Relaxed structures from a DFT study of vanadium (V, which isn't a vacancy) on Y's site in Y2O3 (Ia-3)

They can include metastable forms and reference structures, such as a clean host or a free molecule. Learned potentials proposed many of the starting structures, and made any amorphous part.

A periodic cell (O96VY63, charge -1, net moment 3 μB), relaxed in DD-r2SCAN (26.7% exact exchange):
160
Lattice="0 -10.5661 -10.5661 10.5661 0 10.5661 -10.5661 -10.5661 0" pbc="T T T"
O -1.605 -11.834 -9.401
O -4.128 -14.245 -9.298
O -6.551 -17.004 -8.962
Y -7.926 -18.495 -7.921
Y -4.936 -15.85 -7.926
Y -2.638 -13.204 -7.924
Y -0.32 -10.589 -7.922
O -6.551 -14.693 -6.888
O -4.023 -11.722 -6.882
O 1.261 -9.394 -6.88
O -6.449 -19.528 -6.551
O -4.127 -17.45 -6.551
O -1.173 -12.163 -6.544
O -8.967 -17.11 -6.439
O -3.685 -14.582 -6.438
O -1.606 -9.295 -6.432
Y -5.283 -13.208 -5.628
Y -0.003 -7.925 -5.624
Y -2.635 -16.193 -5.288
Y -7.925 -15.504 -5.282
Y -2.642 -10.907 -5.281
Y 2.638 -10.247 -5.306
Y 0.022 -13.205 -4.963
Y -5.288 -18.498 -4.944
O -3.682 -19.867 -4.13
O -6.887 -17.118 -4.13
O -1.599 -14.579 -4.132
O 1.597 -11.827 -4.11
O -3.686 -9.296 -4.121
O -1.153 -17.451 -4.018
O -6.44 -14.249 -4.022
O -4.131 -12.169 -4.014
O 1.149 -8.961 -4.011
O -1.162 -6.88 -4.013
O -4.014 -17.01 -3.685
O -9.3 -14.693 -3.684
O 1.267 -14.684 -3.679
O -1.272 -11.715 -3.678
O 4.013 -9.416 -3.685
Y -2.639 -18.493 -2.644
Y -5.625 -15.851 -2.641
Y -0.34 -15.844 -2.649
Y -7.922 -13.208 -2.637
Y -2.642 -13.207 -2.641
Y 2.638 -13.207 -2.646
Y -4.945 -10.571 -2.634
Y 0.341 -10.564 -2.641
Y 5.627 -10.571 -2.648
Y -2.645 -7.922 -2.638
Y 2.641 -7.924 -2.641
Y -0.345 -5.278 -2.634
O -1.266 -19.98 -1.602
O 1.268 -17.005 -1.601
O -4.012 -14.7 -1.605
O -6.552 -11.731 -1.604
O 4.016 -11.722 -1.598
O -1.271 -9.405 -1.597
O 1.269 -6.433 -1.598
O -1.153 -14.246 -1.268
O -9.409 -12.18 -1.266
O 1.155 -12.166 -1.261
O -4.131 -8.964 -1.265
O 6.444 -8.969 -1.27
O 4.133 -6.888 -1.271
O -1.153 -3.679 -1.259
O -1.598 -17.119 -1.161
O -6.881 -14.588 -1.172
O 3.678 -14.582 -1.155
O 6.884 -11.835 -1.156
O 1.602 -9.297 -1.152
O -1.603 -6.548 -1.152
O -3.686 -11.836 -1.15
Y 0.005 -18.498 -0.344
Y -5.306 -13.21 -0.319
Y 5.283 -13.209 -0.347
Y 0.004 -7.917 -0.339
Y 2.643 -16.196 0
Y -2.642 -15.507 -0.002
Y -7.932 -10.954 0.048
Y 2.641 -10.911 0
Y -2.649 -10.222 0.006
Y 7.931 -10.227 0.005
Y 2.643 -5.602 0.023
Y -2.632 -4.93 0.005
Y -0.001 -13.207 0.346
Y 5.284 -7.924 0.342
Y -5.288 -7.935 0.354
Y 0.047 -2.648 0.388
O 6.888 -6.554 1.15
O 1.605 -14.581 1.157
O -1.599 -11.832 1.156
O -6.898 -9.299 1.158
O 3.683 -9.305 1.156
O -3.682 -6.549 1.156
O 1.619 -4.013 1.169
O 1.155 -17.447 1.267
O -4.111 -14.252 1.262
O -6.452 -12.185 1.27
O 4.126 -12.171 1.268
O -1.157 -8.965 1.269
O 9.415 -8.968 1.27
O 1.164 -6.887 1.268
O -1.262 -14.693 1.6
O 1.267 -11.722 1.606
O -4.024 -9.414 1.604
O 6.551 -9.413 1.603
O 4.021 -6.455 1.598
O -1.267 -4.125 1.615
O 1.269 -1.168 1.62
Y 0.345 -15.849 2.642
Y -2.647 -13.211 2.642
Y 2.641 -13.207 2.642
Y -5.672 -10.613 2.635
Y -0.348 -10.565 2.644
Y 4.937 -10.565 2.642
Y -2.642 -7.924 2.642
Y 2.641 -7.92 2.639
Y 7.924 -7.924 2.642
Y 5.602 -5.26 2.639
Y 0.387 -5.235 2.649
V 2.641 -2.641 2.642
O -4.017 -11.724 3.669
O 1.267 -9.411 3.679
O -1.26 -6.435 3.68
O 9.297 -6.436 3.681
O 4.013 -4.115 3.664
O 1.156 -14.244 4.016
O -1.156 -12.17 4.016
O 4.127 -8.968 4.017
O 6.433 -6.881 4.014
O 1.168 -3.664 4.014
O 3.677 -11.834 4.127
O -1.602 -9.299 4.127
O 1.614 -6.55 4.126
O 6.887 -4.015 4.119
O 3.663 -1.269 4.115
Y 0.004 -7.914 4.93
Y 5.235 -2.634 4.895
Y 2.648 -4.895 5.236
Y -2.653 -10.919 5.279
Y 2.639 -10.219 5.284
Y 7.917 -5.622 5.279
Y -0.001 -13.206 5.631
Y 5.277 -7.917 5.628
O 1.604 -11.833 6.439
O 3.678 -6.543 6.435
O 8.964 -4.014 6.44
O 6.434 -1.604 6.543
O 1.155 -8.964 6.55
O 4.125 -3.668 6.55
O -1.267 -11.722 6.885
O 4.014 -9.41 6.885
O 6.547 -6.435 6.886
Y 0.353 -10.571 7.935
Y 2.641 -7.924 7.925
Y 4.929 -5.278 7.915
Y 7.924 -2.641 7.925
O 6.549 -4.127 8.965
O 4.127 -6.885 9.3
O 1.603 -9.306 9.415

A periodic cell (O96VY63, charge +1, net moment 1 μB), relaxed in r2SCAN:
160
Lattice="0 -10.6089 -10.6089 10.6089 0 10.6089 -10.6089 -10.6089 0" pbc="T T T"
O -1.587 -11.878 -9.448
O -4.141 -14.315 -9.341
O -6.582 -17.078 -8.987
Y -7.95 -18.585 -7.984
Y -4.964 -15.904 -7.96
Y -2.647 -13.259 -7.961
Y -0.328 -10.609 -7.956
O -6.582 -14.75 -6.914
O -4.028 -11.768 -6.914
O 1.321 -9.452 -6.907
O -6.191 -19.898 -6.77
O -4.175 -17.516 -6.576
O -1.151 -12.217 -6.585
O -8.977 -17.198 -6.466
O -3.695 -14.638 -6.467
O -1.587 -9.339 -6.464
Y -5.306 -13.258 -5.649
Y 0.013 -7.958 -5.642
Y -2.655 -16.253 -5.304
Y -7.956 -15.563 -5.302
Y -2.65 -10.952 -5.307
Y 2.67 -10.32 -5.328
Y -5.267 -18.583 -4.967
Y 0 -13.261 -4.964
O -6.898 -17.208 -4.175
O -1.607 -14.641 -4.152
O 1.622 -11.886 -4.16
O -3.685 -19.935 -4.135
O -3.697 -9.337 -4.133
O -1.164 -17.517 -4.03
O -6.465 -14.304 -4.02
O -4.148 -12.214 -4.028
O 1.168 -9.015 -4.036
O -1.162 -6.915 -4.03
O 4.041 -9.455 -3.766
O -4.04 -17.089 -3.703
O 1.274 -14.757 -3.705
O -9.335 -14.742 -3.689
O -1.268 -11.772 -3.705
Y -5.651 -15.913 -2.652
Y -0.342 -15.913 -2.652
Y -2.646 -13.262 -2.663
Y 0.342 -10.609 -2.653
Y 5.648 -10.609 -2.654
Y 2.65 -7.965 -2.667
Y -0.343 -5.304 -2.652
Y -2.646 -18.565 -2.641
Y -7.959 -13.253 -2.636
Y 2.652 -13.266 -2.65
Y -4.961 -10.608 -2.649
Y -2.654 -7.957 -2.644
O -1.268 -20.054 -1.598
O 1.274 -17.07 -1.599
O -4.04 -14.737 -1.6
O 4.028 -11.761 -1.616
O -1.29 -9.472 -1.59
O 1.274 -6.476 -1.615
O -6.568 -11.763 -1.537
O -1.164 -14.31 -1.274
O -9.441 -12.202 -1.267
O 1.157 -12.222 -1.279
O 6.461 -9.004 -1.275
O 4.144 -6.914 -1.283
O -1.162 -3.694 -1.273
O -1.607 -17.185 -1.152
O 3.698 -14.639 -1.16
O -3.685 -11.892 -1.168
O 6.912 -11.881 -1.17
O 1.604 -9.336 -1.163
O -4.151 -9.014 -1.238
O -1.605 -6.584 -1.158
O -6.898 -14.619 -1.128
Y 0.001 -18.566 -0.339
Y 5.307 -13.26 -0.347
Y -5.267 -13.244 -0.336
Y -0.013 -7.965 -0.338
Y 2.654 -16.255 0.003
Y -2.655 -15.574 0.001
Y 2.648 -10.955 0.001
Y -7.939 -10.898 0.024
Y -2.686 -10.279 0.011
Y 7.959 -10.266 0.004
Y 2.653 -5.655 -0.002
Y -2.652 -4.972 0.002
Y -0.006 -13.261 0.343
Y 5.303 -7.96 0.346
Y 0.013 -2.651 0.339
Y -5.341 -7.978 0.365
O 1.595 -14.645 1.16
O -1.621 -11.881 1.151
O -6.923 -9.329 1.193
O 3.692 -9.336 1.161
O -3.703 -6.628 1.165
O 6.913 -6.58 1.164
O 1.632 -4.02 1.162
O 1.181 -17.547 1.291
O -4.175 -14.31 1.273
O 4.141 -12.221 1.272
O -1.235 -9.005 1.283
O 9.458 -9.001 1.282
O 1.148 -6.916 1.274
O -6.191 -11.929 1.467
O -1.3 -14.738 1.623
O 1.259 -11.766 1.611
O 6.581 -9.45 1.611
O 4.027 -6.468 1.61
O -1.269 -4.147 1.604
O 1.321 -1.156 1.604
O -4.212 -9.596 1.726
Y -2.692 -13.242 2.615
Y 0.344 -5.304 2.646
Y 0.344 -15.914 2.66
Y 2.647 -13.258 2.652
V -5.581 -10.609 2.653
Y -0.365 -10.609 2.653
Y 4.957 -10.609 2.653
Y -2.692 -7.976 2.691
Y 2.647 -7.96 2.654
Y 7.961 -7.959 2.657
Y 5.645 -5.314 2.656
Y 2.659 -2.633 2.68
O -4.212 -11.622 3.58
O 1.259 -9.452 3.695
O -1.3 -6.48 3.683
O 9.34 -6.462 3.701
O 4.027 -4.14 3.684
O 1.148 -14.302 4.032
O -1.235 -12.213 4.022
O 4.141 -8.997 4.034
O 6.468 -6.903 4.037
O 1.181 -3.67 4.015
O 3.692 -11.882 4.145
O 1.595 -6.572 4.146
O 6.906 -3.981 4.141
O 3.686 -1.279 4.112
O -1.621 -9.336 4.155
Y 5.268 -2.631 4.94
Y -0.006 -7.957 4.963
Y -2.686 -10.939 5.295
Y 2.648 -10.263 5.305
Y 7.957 -5.637 5.304
Y 2.654 -4.963 5.303
Y -0.013 -13.252 5.644
Y 5.307 -7.957 5.652
O 1.604 -11.882 6.469
O 3.698 -6.578 6.465
O 9.004 -4.025 6.463
O 6.458 -1.595 6.543
O 1.157 -8.996 6.585
O 4.146 -3.69 6.569
O -1.29 -11.746 6.895
O 4.028 -9.457 6.922
O 6.581 -6.464 6.917
Y 0.342 -10.609 7.958
Y 2.652 -7.952 7.955
Y 4.963 -5.304 7.957
Y 7.955 -2.651 7.95
O 6.582 -4.145 8.998
O 4.146 -6.919 9.346
O 1.622 -9.332 9.466

A periodic cell (O96VY63, net moment 2 μB), relaxed in r2SCAN:
160
Lattice="0 -10.6089 -10.6089 10.6089 0 10.6089 -10.6089 -10.6089 0" pbc="T T T"
O -1.587 -11.887 -9.449
O -4.132 -14.307 -9.335
O -6.577 -17.09 -8.996
Y -7.959 -18.575 -7.956
Y -4.958 -15.916 -7.96
Y -2.651 -13.258 -7.955
Y -0.326 -10.628 -7.944
O -6.579 -14.756 -6.917
O -4.033 -11.769 -6.914
O 1.267 -9.436 -6.909
O -6.465 -19.666 -6.584
O -4.151 -17.526 -6.582
O -1.173 -12.22 -6.574
O -8.996 -17.188 -6.467
O -3.699 -14.639 -6.468
O -1.611 -9.335 -6.457
Y -5.306 -13.26 -5.651
Y -0.005 -7.954 -5.647
Y -2.652 -16.256 -5.308
Y -7.959 -15.567 -5.306
Y -2.657 -10.952 -5.299
Y 2.629 -10.292 -5.326
Y -5.311 -18.581 -4.968
Y 0.024 -13.239 -4.982
O -6.916 -17.194 -4.151
O -1.598 -14.63 -4.161
O -3.703 -19.946 -4.146
O 1.611 -11.88 -4.127
O -3.701 -9.337 -4.136
O -1.163 -17.518 -4.033
O -6.467 -14.302 -4.034
O -4.151 -12.218 -4.024
O 1.158 -9.007 -4.034
O -1.161 -6.908 -4.027
O -4.035 -17.078 -3.703
O 1.276 -14.751 -3.736
O -9.335 -14.748 -3.697
O -1.268 -11.768 -3.698
O 4.019 -9.466 -3.708
Y -2.656 -18.566 -2.654
Y -5.651 -15.917 -2.659
Y -0.339 -15.909 -2.666
Y -7.957 -13.257 -2.653
Y -2.653 -13.261 -2.651
Y 5.644 -10.616 -2.655
Y 2.651 -7.957 -2.651
Y 2.65 -13.266 -2.649
Y -4.968 -10.614 -2.637
Y 0.344 -10.605 -2.644
Y -2.651 -7.956 -2.649
Y -0.342 -5.298 -2.647
O -1.277 -20.058 -1.607
O 1.277 -17.068 -1.61
O -4.039 -14.755 -1.605
O -6.583 -11.772 -1.566
O 4.028 -11.775 -1.606
O -1.272 -9.444 -1.6
O 1.283 -6.447 -1.595
O -1.157 -14.304 -1.279
O -9.457 -12.227 -1.258
O 1.16 -12.22 -1.269
O -4.144 -9.004 -1.269
O 6.463 -9.005 -1.275
O 4.144 -6.907 -1.269
O -1.144 -3.691 -1.258
O -1.606 -17.185 -1.167
O -6.918 -14.642 -1.176
O 3.697 -14.644 -1.163
O 6.911 -11.886 -1.158
O 1.609 -9.328 -1.152
O -1.604 -6.576 -1.157
O -3.709 -11.892 -1.141
Y -0.001 -18.568 -0.345
Y -5.331 -13.283 -0.321
Y 5.307 -13.265 -0.345
Y 0.004 -7.941 -0.334
Y 2.655 -16.265 0.001
Y -2.65 -15.57 -0.003
Y -7.992 -11.004 0.044
Y 2.652 -10.955 0.003
Y -2.655 -10.267 0.006
Y 7.963 -10.269 0.003
Y 2.673 -5.621 0.024
Y -2.634 -4.954 0.004
Y -0.001 -13.262 0.349
Y 5.306 -7.959 0.344
Y -5.306 -7.973 0.351
Y 0.046 -2.654 0.401
O 1.611 -14.642 1.159
O -1.608 -11.883 1.166
O -6.92 -9.372 1.157
O 3.689 -9.334 1.165
O -3.694 -6.584 1.156
O 6.912 -6.578 1.155
O 1.165 -17.527 1.275
O -4.134 -14.302 1.271
O -6.598 -12.366 1.345
O 4.147 -12.22 1.276
O -1.156 -8.997 1.28
O 9.458 -9.008 1.279
O 1.158 -6.856 1.281
O 1.759 -3.941 1.28
O -1.274 -14.753 1.611
O 1.272 -11.767 1.615
O -4.048 -9.473 1.615
O 6.579 -9.453 1.609
O 4.035 -6.477 1.607
O -1.233 -4.14 1.619
O 1.302 -1.219 1.691
Y -5.713 -10.668 2.628
Y 5.628 -5.285 2.642
Y 0.346 -15.916 2.652
Y -2.656 -13.264 2.653
Y 2.651 -13.261 2.653
Y -0.349 -10.606 2.658
Y 4.956 -10.607 2.654
Y -2.653 -7.957 2.653
Y 7.955 -7.957 2.653
Y 2.652 -7.947 2.653
Y 0.406 -5.245 2.678
V 2.651 -2.652 2.653
O 4 -4.085 3.616
O -4.074 -11.773 3.688
O 1.27 -9.433 3.694
O 9.332 -6.46 3.697
O -1.259 -6.44 3.691
O 1.155 -14.303 4.031
O -1.175 -12.216 4.033
O 4.137 -8.995 4.031
O 6.453 -6.906 4.027
O 1.29 -3.547 3.961
O 3.543 -1.364 4.026
O 3.691 -11.881 4.148
O 1.613 -6.541 4.149
O 6.889 -4.026 4.146
O -1.613 -9.329 4.151
Y 5.256 -2.65 4.906
Y -0.001 -7.94 4.955
Y -2.673 -10.959 5.302
Y 2.647 -10.257 5.306
Y 7.948 -5.645 5.303
Y 2.685 -4.909 5.263
Y -0.005 -13.257 5.652
Y 5.303 -7.954 5.651
O 1.605 -11.878 6.469
O 3.697 -6.567 6.454
O 8.999 -4.027 6.464
O 1.154 -8.995 6.58
O 4.15 -3.686 6.564
O 6.445 -1.613 6.565
O -1.283 -11.763 6.912
O 4.025 -9.454 6.916
O 6.579 -6.464 6.914
Y 0.343 -10.608 7.964
Y 2.651 -7.957 7.958
Y 4.959 -5.306 7.951
Y 7.955 -2.652 7.958
O 6.585 -4.15 9.004
O 4.148 -6.918 9.335
O 1.605 -9.346 9.462

A periodic cell (O96VY63, charge -1, net moment 3 μB), relaxed in r2SCAN:
160
Lattice="0 -10.6089 -10.6089 10.6089 0 10.6089 -10.6089 -10.6089 0" pbc="T T T"
O -1.609 -11.884 -9.441
O -4.146 -14.303 -9.334
O -6.579 -17.072 -8.998
Y -7.957 -18.57 -7.953
Y -4.957 -15.914 -7.958
Y -2.648 -13.258 -7.956
Y -0.318 -10.634 -7.952
O -6.58 -14.755 -6.916
O -4.037 -11.768 -6.91
O 1.268 -9.433 -6.909
O -6.473 -19.61 -6.579
O -4.147 -17.522 -6.58
O -1.176 -12.213 -6.573
O -9.003 -17.181 -6.463
O -3.7 -14.64 -6.463
O -1.612 -9.331 -6.456
Y -5.305 -13.261 -5.65
Y -0.003 -7.957 -5.646
Y -2.646 -16.258 -5.309
Y -7.958 -15.567 -5.304
Y -2.653 -10.951 -5.302
Y 2.648 -10.291 -5.329
Y -5.31 -18.574 -4.965
Y 0.024 -13.257 -4.986
O -1.604 -14.635 -4.153
O -3.697 -19.946 -4.149
O -6.915 -17.189 -4.149
O 1.604 -11.877 -4.128
O -3.701 -9.332 -4.14
O -1.156 -17.522 -4.032
O -6.464 -14.307 -4.036
O -4.15 -12.218 -4.028
O 1.151 -8.997 -4.026
O -1.165 -6.908 -4.027
O -4.028 -17.077 -3.7
O -9.336 -14.754 -3.699
O 1.275 -14.746 -3.696
O -1.279 -11.761 -3.693
O 4.026 -9.457 -3.7
Y -2.65 -18.568 -2.654
Y -5.647 -15.915 -2.652
Y -0.34 -15.908 -2.66
Y -2.653 -13.261 -2.652
Y 2.649 -13.261 -2.656
Y 0.342 -10.607 -2.652
Y 5.648 -10.614 -2.659
Y 2.652 -7.957 -2.652
Y -7.954 -13.261 -2.647
Y -4.966 -10.614 -2.643
Y -2.655 -7.954 -2.649
Y -0.345 -5.299 -2.645
O -1.273 -20.062 -1.608
O 1.275 -17.072 -1.608
O -4.027 -14.761 -1.611
O -6.58 -11.776 -1.607
O 4.03 -11.768 -1.604
O -1.277 -9.445 -1.603
O 1.277 -6.456 -1.603
O -1.156 -14.304 -1.276
O -9.45 -12.23 -1.272
O 1.158 -12.215 -1.268
O -4.15 -9 -1.272
O 6.468 -9.005 -1.276
O 4.152 -6.916 -1.278
O -1.154 -3.694 -1.266
O -1.604 -17.19 -1.164
O -6.91 -14.645 -1.175
O 3.693 -14.639 -1.158
O -3.701 -11.887 -1.151
O 6.912 -11.885 -1.158
O 1.609 -9.333 -1.155
O -1.609 -6.576 -1.155
Y 0.005 -18.573 -0.344
Y -5.33 -13.265 -0.317
Y 5.305 -13.263 -0.348
Y 0.005 -7.948 -0.339
Y 2.654 -16.261 0
Y -2.653 -15.571 -0.002
Y -7.966 -10.999 0.05
Y 2.652 -10.955 0
Y -2.66 -10.264 0.006
Y 7.964 -10.269 0.006
Y 2.655 -5.622 0.026
Y -2.642 -4.951 0.005
Y -0.001 -13.261 0.346
Y 5.306 -7.956 0.343
Y -5.309 -7.967 0.354
Y 0.049 -2.66 0.391
O 1.612 -14.638 1.159
O -1.606 -11.882 1.159
O -6.926 -9.336 1.16
O 3.697 -9.341 1.159
O -3.696 -6.578 1.159
O 6.915 -6.582 1.152
O 1.631 -4.023 1.179
O 1.158 -17.518 1.274
O -4.129 -14.309 1.269
O -6.484 -12.241 1.282
O 4.145 -12.221 1.275
O -1.159 -9 1.276
O 9.457 -9.005 1.278
O 1.167 -6.912 1.276
O -1.269 -14.754 1.607
O 1.274 -11.767 1.613
O -4.039 -9.455 1.611
O 6.58 -9.454 1.61
O 4.035 -6.48 1.605
O -1.273 -4.144 1.621
O 1.281 -1.178 1.632
Y -5.696 -10.658 2.644
Y 2.652 -7.952 2.65
Y 5.622 -5.279 2.649
Y 0.345 -15.914 2.652
Y -2.657 -13.264 2.653
Y 2.652 -13.261 2.653
Y -0.349 -10.608 2.655
Y 4.958 -10.608 2.653
Y -2.653 -7.957 2.653
Y 7.956 -7.957 2.653
Y 0.39 -5.255 2.661
V 2.652 -2.652 2.653
O -4.033 -11.769 3.684
O 1.273 -9.45 3.694
O -1.267 -6.458 3.694
O 9.332 -6.459 3.695
O 4.023 -4.126 3.673
O 1.158 -14.301 4.03
O -1.159 -12.219 4.031
O 4.145 -9.004 4.031
O 6.455 -6.908 4.027
O 1.178 -3.673 4.024
O 3.692 -11.884 4.146
O -1.609 -9.335 4.147
O 1.62 -6.577 4.145
O 6.912 -4.029 4.137
O 3.672 -1.281 4.126
Y 5.255 -2.644 4.914
Y 0.004 -7.946 4.951
Y -2.664 -10.962 5.301
Y 2.65 -10.261 5.306
Y 7.948 -5.644 5.3
Y 2.66 -4.914 5.256
Y 5.299 -7.949 5.65
Y -0.002 -13.259 5.653
O 1.61 -11.883 6.464
O 3.693 -6.571 6.459
O 9 -4.028 6.463
O 1.158 -9 6.579
O 4.144 -3.683 6.577
O 6.458 -1.61 6.571
O -1.274 -11.767 6.913
O 4.028 -9.45 6.913
O 6.576 -6.46 6.913
Y 4.95 -5.3 7.946
Y 0.353 -10.613 7.968
Y 2.652 -7.957 7.957
Y 7.956 -2.652 7.957
O 6.578 -4.146 9.001
O 4.146 -6.913 9.335
O 1.61 -9.342 9.456
